DFT results

With r2SCAN meta-GGA, we obtain for rhombohedral MoB₃ [R-3m, rhombohedral] a volume of 9.1 Å³/atom.